1. polar orthorhombic HfO$_{2}$ in Pca2$_{1}$, complex of a nitrogen-on-oxygen substitution and a scandium-on-hafnium substitution, charge +3, spin 1/2, on the O site with 3 Hf at a mean 2.10 Å, about C1 symmetry, nucleus: O with 4 Hf at 2.11 to 2.34 Å, 3.61 Å from the atom with the most spin: PBEsol on HSE06 geometries (remark: the electron may be partly the host's own) ¹⁷O A$_{iso}$ -3.38 MHz, anisotropic ¹⁷O hyperfine coupling constant b (A∥ = a + 2b) -2.08 MHz, ¹⁷O quadrupolar coupling constant C$_{Q}$ 0.90 MHz, site spin magnetisation (Voronoi-cell integration) 0.013 electrons
2. W2N in I41/amd, free-standing 0.38 nm thick (101) film, 6 atomic layers, both faces W-terminated and cut 0.94 Å above the next N/W layer: PBEsol + non-self-consistent spin-orbit coupling on rescaled r2SCAN geometries density of states at the Fermi level 0.954 states/(eV atom)
3. cubic BAs, complex of a carbon-on-arsenic substitution and a silicon-on-boron substitution, charge 0, C3v symmetry, local vibrational mode: the 7th highest of 9, 2-fold degenerate, in a phonon gap: r²SCAN (remark: its lab check passed, but had no case like this) harmonic wavenumber 459 1/cm, harmonic vibrational wavenumber after ¹²C → ¹³C isotopic substitution of the defect's C 457 1/cm, harmonic vibrational frequency with silicon-30 substituted for the defect's silicon-28 atom 451 1/cm
4. elementary step Ir(acac)3* → Ir(acac)2* + acac* on Ir(111) with 3.7 NH nm⁻² preadsorbed, 1.61 nm² cell, acac: acetylacetonate: harmonic transition-state theory on rev-vdW-DF2 (remark: this method missed its lab check on clean surfaces' barriers; the layer has a lower arrangement that the search missed; the search may have missed a lower arrangement of the layer; may be too fast, as any rise to the separated fragments isn't counted) log10 of the rate constant of the forward reaction in s⁻¹ at 200 °C -2.9, log10 of the rate constant of the forward reaction in s⁻¹ at 300 °C 0.0, log10 of the rate constant of the forward reaction in s⁻¹ at 400 °C 2.0
5. low quartz (SiO$_{2}$), complex of a fluorine-on-oxygen substitution and a magnesium-on-silicon substitution, net spin 1 μB at charge 0 and 0 μB at charge -1: HISS (remark: such values missed their lab check) relaxation energy in charge state 0, from the equilibrium geometry of charge state -1 1.40 eV, mean number of phonons emitted (Huang–Rhys factor) on relaxing in charge state 0 from the charge -1 geometry 31, effective phonon energy at charge 0, 0/-1 configuration coordinate 38 meV, relaxation energy in charge state -1, from the equilibrium geometry of charge state 0 1.67 eV, mean number of phonons emitted (Huang–Rhys factor) on relaxing in charge state -1 from the charge 0 geometry 31, effective phonon energy at charge -1, 0/-1 configuration coordinate 47 meV
6. RhSi in Pnma, Pt dissolved, rich limits set by the pure elements or spontaneous vacancies, ignoring other compounds: PBEsol on r2SCAN geometries (remark: the same calculation in r2SCAN missed its lab check; this route is in doubt) equilibrium activation energy Q for diffusion via Si vacancies in the Rh-rich limit, measured from its lowest-energy site 2.94 eV, equilibrium E$_{a}$ for Si-vacancy-assisted diffusion from the ground-state site, Si-rich 8.25 eV
7. TiO$_{2}$-ended tetragonal SrTiO$_{3}$(001) after HCl adsorption at 2.5 per nm² on the bare surface, 1.21 nm² cell: r2SCAN+rVV10 pre-modification mean Bader charge of surface Ti that becomes bonded to 1 added Cl 2.29 e, mean Bader charge of surface Ti bonded to 1 added Cl, after modification 2.29 e, average backbond length to O before the modification for surface Ti bound to 1 of the added Cl (intact backbonds only) 1.929 Å, post-modification average Ti–O back-bond distance (unbroken bonds) at surface Ti sites with 1 added Cl 2.013 Å
8. (31$\bar{4}$1) twin interface in hcp Hf: r2SCAN + Landauer transport (remark: this method missed its lab check) specific resistance (resistance × area) 3.22 fΩ m², 1 − T̄ (T̄ = mean electron transmission probability) 62.4 %, conductance per area from the Landauer formula 0.1936 ×10¹⁵ S/m²
9. hydroxyl-terminated hexagonal La$_{2}$O$_{3}$(0001) with a surface OH density of 10.0 nm⁻², reaction OH* + aniline → NHPh* + H2O (surface group's replacement), 1.20 nm² cell: rev-vdW-DF2//r2SCAN+rVV10 (remark: not checked against measurements; a higher saddle may lie on the way; a more strongly bound state lies off this path; the barrier may be largely the molecule's release from another site; the product isn't quite the equation's; the saddle covers only part of the step; the saddle may be that of another motion) activation energy from the adsorbed state 0.91 eV, ΔE‡_overall, largest rise from any state to a subsequent one, desorption step included 1.41 eV
10. δ-ZnCl2(100), reaction Zn* + 2 Cl* + HI(g) → Zn vacancy + ZnClI(g) + HCl(g) at a top Zn atom (originally bonded to 4 Cl), 1.82 nm² cell: HSE06-D3(BJ)//r2SCAN+rVV10 (remark: r2SCAN+rVV10 missed its lab check on which materials etch) overall reaction energy, normalised to the number of atoms removed 2.32 eV
11. Au in Fm$\bar{3}$m, Au-site Fe at the energy barrier top for 1/6[11$\bar{2}$] shear on (111): r²SCAN (remark: not checked against measurements) segregation energy at the site closest to the fault plane (negative = bound) 0.054 eV, segregation energy at the lowest-energy site near the fault (negative = bound) 0.003 eV, change in fault energy per 1% of sites, estimated for a dilute random solid solution 1.2 mJ/m²
12. H-terminated Ge(111) (one H per surface Ge atom), etch step (*Ge)GeH2Cl + HCl(g) → *GeH + GeH2Cl2(g) (HCl breaking the last Ge-Ge back bond), 1.25 nm² cell: HSE06-D3(BJ)//r2SCAN+rVV10 (remark: its k-points omit Γ, so the gap may be too wide) lowest unoccupied energy level of the slab relative to vacuum after the reaction step and removal of any gaseous product -3.05 eV
13. diamond (C), complex of substitutional oxygen and substitutional tin, charge -1, spin 1/2, about C1 symmetry, nucleus: C with 3 C at 1.48 to 1.54 Å and 1 Sn at 2.22 Å, 2.97 Å from the atom with the most spin: HSE06 ¹³C Fermi contact term a 25.7 MHz, dipolar part of the ¹³C hyperfine interaction, (A∥ − A$_{iso}$)/2 4.78 MHz, site spin magnetisation (Voronoi-cell integration) 0.038 electrons, local s-channel spin population (PAW-sphere projection) 0.004 electrons, atomic p spin population ρ$_{p}$ (PAW sphere) 0.024 electrons
14. bilayer of H-WSTe (S-W-Te from the bottom) sliding from AbA BcB to AbA CaC stacking, sites lettered from the bottom, anions in capitals: r2SCAN+rVV10 (remark: not checked against measurements) magnitude of the electrostatic potential step across a lone H-WSTe layer on this lattice 1.459 V
15. interstitial O in amorphous In-Ga oxide (In:Ga = 1:5), charge -2, as an oxide ion, with O bonded to Ga at 1.89 Å, Ga at 1.92 Å, In at 2.02 Å: r²SCAN (remark: a learned potential made the glass) wavenumber of the highest harmonic normal mode of the defect in a frozen host 709 1/cm, AIM charge q(O) of that atom -1.31 e
16. ZrO$_{2}$ (Pca2₁) doped with Ce at 6.25% of the cation sublattice, (111) film at +1% biaxial strain, one quasi-random Zr30Ce2O64 cell, uniform polarization reversal through the tetragonal structure: HSE06 on r2SCAN+rVV10 geometries (remark: not checked against measurements) ferroelectric switching barrier 27.9 meV per formula unit
17. dangling bond on an As atom bonded to two Ga and one Al, close to the interface of As-terminated GaAs(001) with Al$_{2}$O$_{3}$, 1.0 Å into the GaAs from interface 2, the lower As-terminated (001) face of GaAs against Al2O3, total charge 0, reaction: As• + NH3 → As-NH2 + H: RPBE (remark: one path at one site in one model; the released atom ends up bonded, not free; not checked against measurements) E$_{a}$,fwd 1.43 eV
18. monoclinic ZrO2 in P21/c, C on O's site, on the O site with 3 Zr neighbours at a mean 2.09 Å, net spin 0 μB at charge +6 and 1 μB at charge +5: r²SCAN (remark: it has rearranged away from the named sites; one charge is never the lowest (negative U); an unsure charge correction; the host also self-traps holes; such energies were too low in their lab check) vertical transition energy for radiative hole capture, initial charge state +5 0.19 eV
19. amorphous In-Ga-Zn-O (In:Ga:Zn = 1:3:2), Zn atom (bonded to 4 O; 3.68 Å from the defect) at an O vacancy (charge +2; the missing O was bonded to 2 In and 1 Ga; nearest metals In at 2.2 Å, Ga at 2.8 Å, In at 3.0 Å, Zn at 3.2 Å and Ga at 3.3 Å): HSE06 on r2SCAN geometries (remark: such values missed their lab check; a learned potential made the glass) ⁶⁷Zn quadrupole coupling C_Q (eQV_zz/h) 26.8 MHz
20. 2H-WS$_{2}$ (space group P63/mmc) with Te replacing 2.08% of the S atoms (7.7×10²⁰ cm⁻³), bulk layered crystal, periodic array of neutral dopants, at the undoped r2SCAN+rVV10 lattice, no spin-orbit coupling: r2SCAN on r2SCAN+rVV10 geometries (remark: not checked against measurements) impurity scattering potential for electrons (rms matrix element times cell volume) at q = 0.66 Å⁻¹ and 0.00 eV from the conduction band edge 21 eV Å³
21. zinc-blende InP in F-43m, N on P's site next to O on P's site, charge +1, Cs symmetry, local vibrational mode: the 2nd highest of 6: HSE06 at r2SCAN's lattice (remark: the structure may be metastable in r2SCAN) harmonic mode frequency ω (64-site supercell, Brillouin zone sampled at one point) 431 1/cm
22. monoclinic Ga$_{2}$O$_{3}$, vanadium-on-gallium substitution, charge +1, spin 1/2, on the Ga site with 6 O at a mean 2.00 Å, about Cs symmetry, nucleus: Ga with 4 O at 1.82 to 1.89 Å, 3.34 Å from the atom with the most spin, mean of 2 alike: HSE06 site spin magnetisation (Voronoi-cell integration) 0.000 electrons
23. InGaZnO$_{4}$ in P2/m, complex of a hafnium-on-indium substitution and a gallium monovacancy, with its cations ordered, on the In site with 6 O neighbours at a mean 2.19 Å, net spin 2 μB at charge 0 and 1 μB at charge -1: HSE06 (remark: one charge is never the lowest (negative U); such values missed their lab check) luminescence band width at 0 K for capture of an electron by the defect with charge 0 0.47 eV
24. gas-phase reaction Cu(acac)2 + Al(C$_{2}$H$_{5}$)$_{3}$ → Cu(C$_{2}$H$_{5}$)(acac) + Al(C$_{2}$H$_{5}$)$_{2}$(acac), acac: acetylacetonate: transition-state theory with Eckart tunneling on r2SCAN-D4//ωB97X-D3(BJ) (remark: not checked against measurements; a far lower saddle may exist; overstated, as the saddle lies below the reactants) log₁₀[k$_{∞}$(100 °C)/(cm³ molec⁻¹ s⁻¹)] -14.7, log₁₀[k$_{∞}$(200 °C)/(cm³ molec⁻¹ s⁻¹)] -15.2, log₁₀[k$_{∞}$(300 °C)/(cm³ molec⁻¹ s⁻¹)] -15.4, log₁₀[k$_{∞}$(400 °C)/(cm³ molec⁻¹ s⁻¹)] -15.5
25. fluorinated monoclinic HfO2(-111), with 18.3 F per nm², reaction Hf* + CH3CN(g) → Hf(CH3CN)* at a top Hf atom (originally bonded to 6 F; already out on the surface, 6.3 Å from its lattice site), in a rebuilt form of the surface, 1.31 nm² cell: RPBE//r2SCAN+rVV10 (remark: not checked against measurements; the surface has many rebuilt forms, and lower ones may exist; the surface is metastable, as it has a lower form) reaction energy of ligand uptake 0.32 eV
26. vacancy-compensated K-doped Pca2₁ HfO$_{2}$, K on 6.25% of cation sites and vacancies on 4.69% of O sites, stress-free, one quasi-random Hf30K2O61 cell, single domain, axis 1 the long one and 3 along the polarization as counted from fluorite: r²SCAN (remark: not checked against measurements; the polar phase is strongly distorted) d33 piezoelectric coefficient -2.3 pm/V, d31 piezoelectric coefficient -3.3 pm/V, d32 piezoelectric coefficient -2.6 pm/V, d15 piezoelectric coefficient -2.9 pm/V, d24 piezoelectric coefficient 6.1 pm/V, piezoelectric strain coefficient d33,f of a laterally clamped film, along c -3.96 pm/V
27. β-Si3N4(0001) with 6.0 NH2 and 6.0 NH per nm², reaction Al-N-H* + AlMe3 → Al-N-AlMe2* + CH4 (next cycle's ligand exchange; following N-H* + AlMe3 → N-AlMe2* + CH4 and then N-AlMe2* + NH3 → N-AlMe(NH2)* + CH4 and then N-AlMe(NH2)* + NH3 → N-Al(NH2)2* + CH4; the grafted Al is bonded to one N and two NH2 of the surface), 1.50 nm² cell: HSE06-D3(BJ)//r2SCAN+rVV10 (remark: not checked against measurements) initial-state adsorption energy ΔE$_{ads}$ (negative if energetically favourable) -1.83 eV
28. SiC in F$\bar{4}$3m, Nb_Si substitutional defect at a 30° Shockley partial with Si core, Burgers vector 1/6⟨112⟩, line along ⟨110⟩, glide plane (111), core structure: glide set, with its core atoms paired along the line, one defect per 12.3 Å of line: r²SCAN (remark: this method missed its lab check in Si) dislocation binding energy for a Fermi level 0.49 eV above the valence band maximum, positive if attractive 0.73 eV, dislocation binding energy for a Fermi level 1.72 eV above the valence band maximum, positive if attractive 0.98 eV
29. amorphous Ga-Zn mixed oxide with a molar Ga-to-Zn ratio of 2:1, Zn atom (bonded to 4 O; 3.33 Å from the defect) at an O vacancy holding one H (charge +1; as H on metal; the missing O was bonded to 3 Ga; nearest metals Ga at 1.8 Å, Ga at 1.9 Å, Ga at 2.9 Å, Ga at 3.5 Å and Zn at 3.5 Å): HSE06 on r2SCAN geometries (remark: such values missed their lab check; a learned potential made the glass) ⁶⁷Zn quadrupole coupling C_Q (eQV_zz/h) 23.7 MHz
30. the reaction cyclo[CH(SiI)CHCHCHCH]* → cyclo[CH(Si)CHCHCHCH]* + I* on Si-terminated C49-TiSi2(021) (axes a < c < b): RPBE//rev-vdW-DF2 (remark: not checked against measurements) reaction energy E$_{rxn}$, non-interacting separate adsorbates -0.56 eV
31. wurtzite Al$_{0.67}$Sc$_{0.33}$N(0001) capacitor with short-circuited Pt(111) electrodes, 8 cation planes thick, ordered alloy with zigzag chains of the rarer cation, fcc Pt strained to fit the film, abrupt single-domain model, with Hf in place of all the outermost cations at its top interface, polarized toward the top interface: r2SCAN+rVV10 (remark: the same calculation in HSE06 missed its lab check) n-type Schottky barrier with polarisation pointing away from the interface 1.59 eV, electron barrier height for polarization directed toward the interface 1.00 eV, p-type Schottky barrier with polarisation pointing away from the interface 1.45 eV, Φ$_{p}$ (P pointing toward the interface) 2.03 eV
32. alpha-Al2O3 in R-3c, C on Al's site next to Ga on Al's site, charge +3, C1 symmetry, local vibrational mode: the 2nd highest of 3: HSE06 at r2SCAN's lattice (remark: its lab check passed, but had no case like this) harmonic wavenumber 1425 1/cm